With DFT-r2SCAN, we obtain for SrCaZn in Pnma a rigidity modulus of 9 GPa and an E of 23 GPa.
With DFT-r2SCAN, we obtain for Ba₅YO₆ in C2/m a λep⟨(ħω)²⟩ of 194 meV² and a r2SCAN logarithmically averaged phonon energy ħω_log, with the spin-orbit coupling correction if any of 18.0 meV.